DFT results

amorphous InGaZnO4 (cooled at 3 K/ps), O atom (bonded to 3 In and 1 Zn; 2.89 Å from the defect) at interstitial H (charge -1; as H on metal; nearest metals Zn at 1.8 Å, In at 2.0 Å, In at 2.4 Å, Ga at 2.7 Å and Ga at 2.7 Å) by DFT-r2SCAN (remark: such values missed their lab check; a learned potential made the glass; usually not the lowest form at this charge) → quadrupole coupling C_Q of ¹⁷O -2.23 MHz, field-gradient asymmetry η 0.36
In-Ga-Zn oxide (amorphous, 4:1:1 metal atomic ratio), O atom (bonded to 2 In and 2 Ga; 3.55 Å from the defect) at interstitial H (charge -1; as a hydroxyl; nearest metals Zn at 2.3 Å, In at 2.5 Å, In at 2.6 Å, In at 2.6 Å and In at 2.8 Å) by LAK on r2SCAN geometries (remark: such values missed their lab check; a learned potential made the glass; it may ionize in a larger cell; metals trap two of the electrons, and in HSE06 such forms are almost never as stable as charge +1) → quadrupole coupling C_Q of ¹⁷O -2.13 MHz
amorphous In2O3, O atom (bonded to 4 In; 3.88 Å from the defect) (the lower in coupling of 2 such) at interstitial H (charge -1; as a hydroxyl; nearest metals In at 2.6 Å, In at 2.7 Å, In at 2.8 Å, In at 2.9 Å and In at 3.0 Å) by DFT-r2SCAN (remark: such values missed their lab check; a learned potential made the glass; metals trap two of the electrons, and in HSE06 such forms are almost never as stable as charge +1; includes a lasting rearrangement of the glass) → quadrupole coupling C_Q of ¹⁷O -3.19 MHz, field-gradient asymmetry η 0.26
amorphous In-Ga oxide (In:Ga = 3:1), O atom (bonded to 4 In; 3.62 Å from the defect) at an O vacancy (charge +2; the missing O was bonded to 3 In and 1 Ga; nearest metals In at 2.2 Å, Ga at 2.3 Å, In at 2.3 Å, In at 2.8 Å and Ga at 3.1 Å) by DFT-r2SCAN (remark: such values missed their lab check; a learned potential made the glass; the sign means little, as η is near 1) → quadrupole coupling C_Q of ¹⁷O -2.25 MHz, field-gradient asymmetry η 0.90
amorphous In-Zn-O with In:Zn = 1:3, O atom (bonded to 1 In and 2 Zn; to 1 In and 3 Zn without the defect; 3.06 Å from the defect) at an O vacancy holding two H (charge +2; as one H on metal and a hydroxyl; the missing O was bonded to 3 In and 1 Zn; nearest metals Zn at 2.1 Å, In at 2.1 Å, In at 2.2 Å, In at 2.7 Å and Zn at 2.8 Å) by LAK on r2SCAN geometries (remark: such values missed their lab check; a learned potential made the glass) → quadrupole coupling C_Q of ¹⁷O 4.34 MHz
In-Ga-Zn oxide (amorphous, 2:2:1 metal atomic ratio), O atom (bonded to 1 In and 2 Ga at 1.84 to 2.09 Å), pristine, quenched model 2 by DFT-r2SCAN (remark: such values missed their lab check; a learned potential made the glass) → quadrupole coupling C_Q of ¹⁷O 6.11 MHz, field-gradient asymmetry η 0.41
In-Ga-Zn oxide (amorphous, 3:1:2 metal atomic ratio), O atom (bonded to 3 In and 1 Ga at 1.93 to 2.58 Å), pristine, quenched model 6 by HSE06 on r2SCAN geometries (remark: such values missed their lab check; a learned potential made the glass; the sign means little, as η is near 1) → quadrupole coupling C_Q of ¹⁷O -2.76 MHz
In-Ga-Zn oxide (amorphous, 5:1:6 metal atomic ratio), O atom (neighbours In at 2.20 Å (which has 5 O), In at 2.21 Å (5 O), In at 2.30 Å (5 O), In at 2.37 Å (5 O); 2.26 Å from the defect) at an O vacancy holding one H (charge +1; as H on metal; the missing O was bonded to 4 In; nearest metals In at 1.9 Å, In at 2.3 Å, In at 2.3 Å, In at 2.4 Å and In at 3.8 Å) by HSE06 on r2SCAN geometries (remark: such values missed their lab check; a learned potential made the glass) → quadrupole coupling C_Q of ¹⁷O 2.31 MHz, field-gradient asymmetry η 0.62